Computed values

YPtGe (space group I4₁md)
functional: r2SCAN
shear elastic modulus: 36 GPa
modulus of elasticity in tension: 99 GPa

WMn2B4 (space group Immm)
functional: r2SCAN
shear elastic modulus: 210 GPa
modulus of elasticity in tension: 502 GPa